First-principles data

[LC-ωPBE-D3(BJ)/SMD//B3LYP-D4] aqueous cleavage of the Si-Si bond of SiH2-SiH2 in the ring SiH2(SiH2)4 (a cluster model of amorphous silicon) by F⁻, associative pathway, 3 additional explicit waters, etchant concentration 1 mol/L (remark: this method missed its lab check; no saddle was found, so a constrained structure stands in for it; in ωB97M-V/SMD it lies below a neighboring minimum, so is no barrier from that side): G(TS2) − G(separated reactants) for the Si–Si bond-breaking step at 25 °C = 93.1 kJ mol⁻¹, Gibbs energy of the third activated complex (Si-O bond forming) minus the summed Gibbs energies of the individual reactants at 25 °C = 96.9 kJ mol⁻¹
[ωB97M-V/C-PCM//B3LYP-D4] silicon nitride wet-etch step in which aqueous H3O⁺ breaks the Si-N bond of the model cluster Si(OH)3-NH2 by acid hydrolysis, associative pathway, 4 additional explicit waters, etchant concentration 1 mol/L (remark: this method missed its lab check; in ωB97M-V/SMD it lies below a neighboring minimum, so is no barrier from that side): relative Gibbs energy of TS2 (hydrogen transfer, 25 °C, separated reactants as zero) = -13.6 kJ mol⁻¹
[r²SCAN-D4/SMD//B3LYP-D4] aqueous cleavage of the Si-N bond of Si(NH2)2(OH)-NHSiH3 (a cluster model of silicon nitride) by water (helped by acetic acid), associative pathway, 3 additional explicit waters, etchant concentration 1 mol/L (remark: this method missed its lab check; in ωB97M-V/SMD it lies below a neighboring minimum, so is no barrier from that side): relative Gibbs energy of TS2 (hydrogen transfer, 25 °C, separated reactants as zero) = -6.0 kJ mol⁻¹, Gibbs free energy of TS5 (H transfer) relative to the separated reactants at 25 °C = -28.8 kJ mol⁻¹
[r²SCAN-D4/SMD//B3LYP-D4] aqueous cleavage of the Si-O bond of SiF2-O in the ring SiF2O(SiH2O) (a cluster model of strained SiO2) by water, in neat water with 3 additional explicit waters, associative route (remark: this method missed its lab check; in ωB97M-V/SMD it lies below a neighboring minimum, so is no barrier from that side): relative Gibbs energy of TS2 (hydrogen transfer, 25 °C, separated reactants as zero) = -49.2 kJ mol⁻¹, free energy of the third transition state (Si-O bond breaking with hydrogen transfer) with respect to the isolated reactants at 25 °C = -55.2 kJ mol⁻¹
[ωB97M-V/C-PCM//B3LYP-D4] aqueous cleavage of the Ge-Si bond of GeH-Si at a corner of a ten-atom cage cut from silicon and capped with H, as on a (111) face, with Si elsewhere (a cluster model of SiGe) by water, 3 additional explicit water molecules, pure water, direct pathway without an adduct (remark: this method missed its lab check; in ωB97M-V/SMD it lies below a neighboring minimum, so is no barrier from that side): relative Gibbs energy of TS2 (hydrogen transfer, 25 °C, separated reactants as zero) = 179.6 kJ mol⁻¹
[r²SCAN-D4/SMD//B3LYP-D4] reaction of F⁻(aq) with the low-k SiOCH model cluster SiF3-CH3 that breaks the Si–C bond, 1 further explicit water, etchant at 1 mol/L, associative path (remark: this method missed its lab check; the vibrations don't confirm a saddle; with so few waters the separated reactants lie too high, so the etchant seems too reactive): Gibbs energy of the Si–O bond-forming transition state (TS2) at 25 °C measured from the reactants at infinite separation = -9.9 kJ mol⁻¹
[ωB97M-V/SMD//B3LYP-D4] H2SO4-mediated Ge–O bond scission in the GeO2 model cluster Ge(OH)3-OGe(OH)3 in water, with 3 extra water molecules treated explicitly, 1 mol L⁻¹ preassembled etchant, via an associative pathway (remark: this method missed its lab check; in ωB97M-V/SMD it lies below a neighboring minimum, so is no barrier from that side): relative Gibbs energy of TS2 (hydrogen transfer, 25 °C, separated reactants as zero) = 27.9 kJ mol⁻¹, Gibbs energy ΔG of transition state 3 (hydrogen transfer step) with respect to infinitely separated reactants at 25 °C = 30.6 kJ mol⁻¹, ΔG‡ of TS4 (Ge–O bond scission) measured from the separated reactants at 25 °C = 28.7 kJ mol⁻¹
[ωB97M-V/C-PCM//B3LYP-D4] the aqueous cleavage of the Si-Si bond of SiH3-SiH3 (a cluster model of silicon) by F⁻ with NH4⁺, 3 further explicit waters, etchant at 1 mol/L, its parts already together, associative path (remark: this method missed its lab check; no saddle was found, so a constrained structure stands in for it): G(TS2) − G(separated reactants) for the Si–Si bond-breaking step at 25 °C = 85.3 kJ mol⁻¹, Gibbs energy of the third activated complex (Si-O bond forming) minus the summed Gibbs energies of the individual reactants at 25 °C = 91.1 kJ mol⁻¹
[ωB97M-V/C-PCM//B3LYP-D4] OH⁻-induced splitting of SiH(GeH3)2-GeH3 (SiGe model cluster) at its Si–Ge bond under aqueous conditions, associative pathway, 3 additional explicit waters, etchant concentration 1 mol/L (remark: this method missed its lab check; no saddle was found, so a constrained structure stands in for it): free energy of the second transition state (Si–Ge bond breaking) relative to the isolated reactants at 25 °C = 33.8 kJ mol⁻¹
[r²SCAN-D4/SMD//B3LYP-D4] the aqueous cleavage of the Si-Si bond of Si(SiH3)(CH3)(OH)-SiH3 (a cluster model of silicon with carbon) by water, 3 further explicit waters, in pure water, direct path with no adduct (remark: this method missed its lab check; in ωB97M-V/SMD it lies below a neighboring minimum, so is no barrier from that side): ΔG(TS2, 2 H transfers) vs. separated reactants at 25 °C = 62.6 kJ mol⁻¹
[PBE0-D3(BJ)/SMD//B3LYP-D4] aqueous cleavage of the Si-O bond of Si(CH=CH2)(OH)2-OSiH3 (a cluster model of a low-k film or a silane's monolayer) by water (helped by H3PO4), associative pathway, 3 additional explicit waters, etchant concentration 1 mol/L (remark: this method missed its lab check; in ωB97M-V/SMD it lies below a neighboring minimum, so is no barrier from that side): relative Gibbs energy of TS2 (hydrogen transfer, 25 °C, separated reactants as zero) = 76.2 kJ mol⁻¹
[ωB97M-V/C-PCM//B3LYP-D4] oxidation of the Ge–H bond in the SiGe cluster model GeH(SiH3)(OH)–H by HO2⁻ in water, multistep oxidation in 1 M etchant with 3 extra explicit solvent waters (remark: this method missed its lab check; probably too high, as this functional overestimates saddles with a long O-O bond): relative Gibbs energy of TS2 at 25 °C (forming H–O, breaking Ge–H and O–O, separated reactants = 0) = 112.1 kJ mol⁻¹
[ωB97M-V/SMD//B3LYP-D4] Si(OH)3–OSiH3 + H2O (aqueous Si–O cleavage assisted by H2SO4, SiO2 cluster model), with 3 extra water molecules treated explicitly, 1 mol L⁻¹ preassembled etchant, via an associative pathway (remark: this method missed its lab check; in ωB97M-V/SMD it lies below a neighboring minimum, so is no barrier from that side): relative Gibbs energy of TS2 (hydrogen transfer, 25 °C, separated reactants as zero) = 71.3 kJ mol⁻¹, ΔG(TS3, Si–O cleavage) vs. separated reactants at 25 °C = 72.6 kJ mol⁻¹
[r²SCAN-D4/SMD//B3LYP-D4] the aqueous cleavage of the Ge-Ge bond of Ge(GeH3)F2-GeH3 (a cluster model of germanium) by HF2⁻, 3 further explicit waters, etchant at 1 mol/L, associative path (remark: this method missed its lab check; the vibrations don't confirm a saddle): Gibbs energy of the second transition state relative to the separated reactants (Ge-F forms, Ge-Ge breaks and H transfer, 25 °C) = 125.6 kJ/mol
[ωB97M-V/C-PCM//B3LYP-D4] the aqueous cleavage of the Si-O bond of Si(CH(CH3)2)(OH)2-OSiH3 (a cluster model of a low-k film or a silane's monolayer) by HF, 3 further explicit waters, etchant at 1 mol/L, associative path (remark: this method missed its lab check; in ωB97M-V/SMD it lies below a neighboring minimum, so is no barrier from that side): relative Gibbs energy of TS2 (hydrogen transfer, 25 °C, separated reactants as zero) = 59.1 kJ mol⁻¹
[LC-ωPBE-D3(BJ)/SMD//B3LYP-D4] HF-mediated Nb–O bond scission in the Nb2O5 model cluster NbO(OH)2-ONbO(OH)2 in water, 3 extra explicit H2O, [etchant] = 1 M, incoming ligand coordinates to the metal first (remark: this method missed its lab check; no saddle was found, so a constrained structure stands in for it; includes the metal's uptake of water; the metal may hold too few waters; forms with a further bridge, which can be much lower, were left out): free energy of the second transition state (Nb–O bond breaking) relative to the isolated reactants at 25 °C = -10.1 kJ mol⁻¹